* additional O atom in a-NbN, in one simulation cell, at the energetically most favorable site, 2.16, 2.20, 2.25 and 2.33 Å from neighboring Nb atoms: r2SCAN (remark: a learned potential made the glass) wavenumber of the lowest of three localised oxygen modes in a rigid host 289 cm⁻¹, O local vibrational mode (LVM) frequency (middle of three, fixed host) 384 cm⁻¹, highest of the three normal-mode frequencies of oxygen in a rigid host 475 cm⁻¹
* near-interface oxygen vacancy in a-Y2O3/a-SiO2, interface 1, depth 5.6 Å into a-SiO2, first shell of 2 Si, Fermi energy at the a-Y2O3 VBM, molecular O2 as reference: HSE06 (remark: one site in one model; not checked against measurements) defect formation energy in charge state 0 5.11 eV
* Sc in place of one Si atom 5.4 Å below the Sc-terminated ScSi(010) surface, axes c < a < b: BEEF-vdW on rescaled rev-vdW-DF2 geometries (remark: the same calculation in rev-vdW-DF2 missed its lab check on pure metals; run without spin, though it may be magnetic) substitution energy E_sub (Sc on the Si site, elemental solid reference states) 3.12 eV
* monoclinic HfO2 (space group P21/c), Sr on Hf's site next to Ti on Hf's site, charge -1, spin 1/2, about C1 symmetry, nucleus: Hf with 7 O at 1.98 to 2.31 Å, 2.2 Å from the atom with the most spin: HSE06 (remark: this charge is never the stable one) N↑ − N↓ in the atom's Voronoi cell -0.014 electrons, spin-up minus spin-down s occupation in the atom's PAW sphere -0.001 electrons, local p-channel spin population (PAW-sphere projection) -0.001 electrons, integrated d spin density inside the atomic PAW sphere -0.013 electrons
* surface reaction CH3CH2OH(ads) + O(ads) → CH3CH2O(ads) + OH(ads) on Mo(110) bearing 10.7 preadsorbed O per nm², surface cell area 1.12 nm²: rev-vdW-DF2 (remark: not checked against measurements; the layer has a lower arrangement that the search missed) ΔEr (each adsorbed species calculated separately) -0.68 eV
* clean GaAs(111)B-2×2, reaction H2O(g) → OH* + H* (dissociative adsorption) at two atoms of one trimer (bare As and bare As), 1.66 nm² cell: rev-vdW-DF2//r²SCAN+rVV10 (remark: r2SCAN+rVV10 missed its lab check on barriers) ΔE‡ (from the adsorbed state) 2.33 eV, ΔE‡ measured from the infinitely separated reactants 2.12 eV, effective energy barrier (largest climb from any state to any later state on the path) 2.33 eV
* InGaZnO4 in the amorphous state, O atom (neighbours Zn at 1.98 Å (which has 5 O), Zn at 1.99 Å (5 O), In at 2.09 Å (6 O), In at 2.40 Å (5 O); 2.6 Å from the defect) at an O vacancy holding one H (charge -1; as H on metal; the missing O was bonded to 1 In and 2 Ga; nearest metals Ga at 1.7 Å, Ga at 1.8 Å, In at 2.4 Å, Zn at 2.8 Å and Zn at 3.2 Å): HSE06 on r²SCAN geometries (remark: such values missed their lab check; a learned potential made the glass; metals trap two of the electrons, and in HSE06 such forms are almost never as stable as charge +1) ¹⁷O QCC (C_Q) 2.36 MHz, electric field gradient asymmetry parameter 0.86
* H_i close to the Ge(111)–GeO2 boundary, bonded to 2 Ge (charge +1) or 1 Ge (charge -1), 6.2 Å into Ge from interface 1: HSE06 (remark: one site in one model; a metastable level; this method missed its lab check) 0/-1 trap level above the valence band edge of amorphous GeO2 3.38 eV, (0/-1) charge transition level below the CBM of amorphous GeO2 1.81 eV
* zircon-type ZrSiO4, H_i–F_O pair, charge +1, spin 1/2, about C1 symmetry, nucleus: Zr with 7 O at 2.12 to 2.49 Å and 1 F at 2.35 Å, with the most spin: PBEsol on HSE06 geometries (remark: not checked against measurements; this charge is never the stable one) e²qQ/h (⁹¹Zr) 45.5 MHz
* a-Al2O3 functionalized with OH at 7.2 groups/nm², N atom (in a molecule with no bond to the surface; bonded to 2 C and Si; accepting an H bond from O) of intact adsorbed SiMe3(NEt2), coverage 0.90 × 10¹⁴ cm⁻²: r²SCAN+rVV10 (remark: one small patch, and a learned potential made the glass; the surface is metastable, as it has a lower form) bond distance R(N–C) 1.48 Å, bond distance R(N–Si) 1.78 Å, H···A hydrogen-bond length (accepted from O) 1.67 Å, z coordinate relative to the highest non-hydrogen atom of the slab without adsorbate 1.2 Å
* Si2CN4 (space group Aea2, No. 41), Cr_i, atoms exchanged with reservoirs of the pure elements: HSE06 (remark: a lower state may be missing; a hybrid suits this metal reservoir poorly; not checked against measurements) formation energy with the Fermi level at midgap 1.83 eV, most stable charge state with the Fermi level at midgap 1 e, ΔEf(q = +2) with the Fermi energy at the VBM -3.54 eV, ΔEf(q = +1) with the Fermi energy at the VBM -1.06 eV, ΔEf(q = 0) with the Fermi energy at the VBM 2.27 eV, ΔEf(q = -1) with the Fermi energy at the VBM 6.46 eV
* 4H-SiC, P_C–N_C pair, minimum-energy configuration at every charge state: HSE06 (remark: the pair may not be bound; its two charges lie on unlike sites or axes; not checked against measurements) (+2/+1) charge transition level above the VBM at -1.5% hydrostatic volume change 2.634 eV, (+2/+1) charge transition level above the VBM at +1.5% hydrostatic volume change 2.608 eV, ε(+2/+1) − E_VBM at -2% biaxial (001) strain 2.529 eV, ε(+2/+1) − E_VBM for the lowest-energy orientation under [100] uniaxial stress at -1% strain 2.533 eV, ε(+2/+1) − E_VBM for the lowest-energy orientation under [100] uniaxial stress at +1% strain 2.569 eV
* amorphous gallium zinc oxide with an atomic Ga:Zn ratio of 5:1, O atom (bonded to 3 Ga at 1.83 to 1.88 Å), defect-free quenched configuration #5: r2SCAN (remark: such values missed their lab check; a learned potential made the glass) ¹⁷O QCC (C_Q) 5.91 MHz, electric field gradient asymmetry parameter 0.34
* titanium interstitial in hydrogenated silicon nitride glass (SiN:H), 20 at.% hydrogen, charge +1, Fermi level at the gap centre, ⟨lowest-energy site⟩ averaged over the simulation cells: PBEsol on r²SCAN geometries (remark: not checked against measurements; the glass is a bond-switching model) dissolution energy relative to bulk Ti -0.09 eV, solution energy relative to a free Ti atom -5.91 eV
* wurtzite GaN (space group P63mc), Mn on Ga's site next to interstitial Li, charge +1, spin 2, about C1 symmetry: HSE06 total spin population on the Ga atoms 0.10 electrons, total spin population on the Li atoms 0.02 electrons, total spin population on the Mn atoms 3.80 electrons, total spin population on the N atoms 0.07 electrons
* bare Co(0001), ordered monolayer of the alkyne C12H5F17 (R-C≡CH → RCC* + ½ H2, R = 1H,1H,2H,2H-perfluorodecyl), 3.81 molecules per nm², 2 per cell: rev-vdW-DF2 number of gauche torsions along the tails, Ng 0 per cell, avg. no. of bonds to substrate 6 per molecule, average adsorbate–substrate bond length d(C–Co) 2.00 Å
* surface-bound Al(CH3CH(CH2)CH3)3 on RuAl(100) with aluminum termination: detailed balance with unit sticking on rev-vdW-DF2 (remark: this method missed its lab check on binding energies) desorption rate constant at 200 °C, log10(k/s⁻¹) 1.8, desorption rate constant at 300 °C, log10(k/s⁻¹) 4.8, desorption rate constant at 400 °C, log10(k/s⁻¹) 6.9
* amorphous indium gallium oxide with an atomic In:Ga ratio of 1:2, O atom (bonded to 2 In and 1 Ga; 2.40 Å from the defect) at an O vacancy (charge +2; the missing O was bonded to 2 Ga; nearest metals Ga at 1.9 Å, Ga at 2.7 Å, Ga at 2.8 Å, In at 2.8 Å and Ga at 3.1 Å): r2SCAN (remark: not checked against measurements; a learned potential made the glass; without the cell's charged background, about 0.2 eV higher per unit of positive charge; with the core hole its sign may differ) ΔEB(O 1s, initial state) with respect to the pristine-film O average -0.45 eV, initial-state chemical shift of the O 1s XPS binding energy from the same atom's defect-free value -0.13 eV
* amorphous indium zinc oxide with an atomic In:Zn ratio of 5:1, O atom (bonded to 2 In and 2 Zn at 1.93 to 2.49 Å), defect-free quenched configuration #7: r2SCAN (remark: such values missed their lab check; a learned potential made the glass) ¹⁷O QCC (C_Q) -2.90 MHz, electric field gradient asymmetry parameter 0.64
* the reaction Ni(PF3)4(g) + 2 SiH2I2(g) → NiSi2(s) + 4 PF3(g) + 4 HI(g): r²SCAN+rVV10//rev-vdW-DF2 (remark: this method missed its lab check, putting depositions too far uphill) ΔrG at 200 °C, pi = 1 bar for every gas 0.22 eV, ΔrG at 300 °C, pi = 1 bar for every gas -0.48 eV
* ordered Mg0.125Zn0.875Se (space group F-43m, No. 216), Ru_Mg, chemically ordered alloy: r²SCAN with HSE06 band edges (remark: such peaks were too low in GaN) peak photon energy emitted if electron capture by the +2 charge state is radiative 1.54 eV
* product complex (PC) for the ligand exchange RuCl4(g) + Zn(C2H5)2(g) → Ru(C2H5)Cl3(g) + Zn(C2H5)Cl(g), spin multiplicity 1: r²SCAN-D4//ωB97X-D3(BJ) (remark: not checked against measurements; a ground state's spin is unsure) H_rel (298 K, separated reactants as zero) -215.4 kJ/mol
* gaseous VPhCl3⁺, singlet, cation of: trichloro(phenyl)vanadium: ωB97X-D3(BJ) charge on the V atom from Hirshfeld population analysis (HPA) 0.44 e, Hirshfeld population charge on the phenyl ligand 0.37 e, lowest Hirshfeld (stockholder) charge at any one chlorine centre 0.05 e, max. Hirshfeld charge on one Cl atom 0.08 e
* α-cristobalite SiO2(101) with 2.4 OSiMe3 and 2.4 OH per nm², Si atom (in a molecule with no bond to the surface; bonded to 4 O) of intact adsorbed Si(OEt)4, coverage 0.61 per nm²: r²SCAN ΔSCF on r²SCAN+rVV10 geometries (remark: its lab check passed, but had no case like this; one of several forms of this termination) binding energy Eb of the silicon 2p3/2 level with respect to the vacuum level of the surface without adsorbates (calibrated to one measured line) 107.29 eV, Si 2p3/2 core-level shift with respect to the substrate line -0.55 eV, ΔBE_initial(Si 2p3/2) vs. substrate peak -0.53 eV, relaxation contribution to the Si 2p3/2 chemical shift with respect to the substrate peak -0.02 eV